[CCSD(T)//ωB97X-D3(BJ)] gas-phase DEA channel PH(SiH3) + e⁻ → PH + SiH3⁻ (remark: not checked against measurements): Eth (thermochemical, 0 K) = 1.39 eV
[HSE06] monoclinic HfO2 (P21/c), Sn on Hf's site next to a vacancy of O, charge -1, spin 1/2, on the O site with 3 Hf at a mean 2.08 Å, about C1 symmetry, nucleus: O with 3 Hf at 2.07 to 2.15 Å, 2.89 Å from the atom with the most spin: p-orbital spin population in the atom's PAW sphere = 0.011 electrons